Calculated properties

Compound; Symmetry; Theory; Remark; Mean electron mass [m_e]
MgBe2ZnS4; P-42m, no. 111; r2SCAN+D3(BJ)-ATM; -; 0.50
LiSrAs; P4/nmm, no. 129; HISS+SOC; doubtful; 0.26
NaBeSb; P-6m2, no. 187; DFT-HSE06; -; 0.34
HfAuAl; F-43m, no. 216; PBEsol+SOC; -; 0.47